Formula, Symmetry, Functional, Formation energy [eV/atom]
cubic YAg2Sn, No. 225, GGA-PBEsol, -0.4
rhombohedral HfZrN2, No. 160, GGA-PBEsol, -1.5